Computed values

Ge4Hf2Ti3 (010) surface (P21/c, #14), film thickness 3.4 Å by GGA-PBEsol => DOS near EF (about ±0.2 eV) 1.200 states/eV per atom
Mg2Rh (10-10) surface (P-62m, #189), film thickness 6.5 Å by r²SCAN => DOS near EF (about ±0.2 eV) 0.406 states/eV per atom
AlCu2 (Cmcm, #63) by mBEEF => DOS near EF (about ±0.2 eV) 0.263 states/eV per atom
Pd8AuSn2 (Immm), (001) surface, 12.0 Å film by HSE => DOS near EF (about ±0.2 eV) 0.284 states/eV per atom
GeRhRuTa, (100) thin film, thickness of about 8 Å, with substitution of the outermost Rh by Pt by SCAN+rVV10 => DOS near EF (about ±0.2 eV) 0.503 states/eV per atom
Bi4SY5 (I4/m, #87) by HSEsol => DOS near EF (about ±0.2 eV) 0.209 states/eV per atom
MoV (001) surface (Fd-3m, #227), film thickness 10.6 Å by LDA+SOC => DOS near EF (about ±0.2 eV) 1.163 states/eV per atom, largest local magnetic moment (spin contribution) 1.443 μB, magnitude of the largest atomic orbital magnetic moment 0.060 μB
triiron boride (Fe3B) (Pnma, #62), (010)-oriented surface, film thickness 16.3 Å by r²SCAN => DOS near EF (about ±0.2 eV) 0.496 states/eV per atom, spin polarisation near the Fermi level -39.60 %, largest local magnetic moment (spin contribution) 2.824 μB
ordered ScIn0.8Ga0.2 (P4/mmm, #123) by GGA-PBEsol => DOS near EF (about ±0.2 eV) 0.878 states/eV per atom, G_VRH 42.34 GPa, E_Hill 107.1 GPa, elastic stiffness c11 118.0 GPa, elastic stiffness c12 40.36 GPa, elastic stiffness c13 65.53 GPa
AuBi2Pd3Sb6 (0001) surface (R-3, #148), film thickness 7.4 Å by GGA-PBEsol (remark: doubtful) => DOS near EF (about ±0.2 eV) 0.318 states/eV per atom
Al3Ge2Sc2, (100) thin film, around 10 Å in thickness, indices relative to the ordered structure's axes, outermost Al exchanged for Mg by DFT-LDA => DOS near EF (about ±0.2 eV) 0.404 states/eV per atom
Ga3RhSr (I4mm, #107) by WC => DOS near EF (about ±0.2 eV) 0.535 states/eV per atom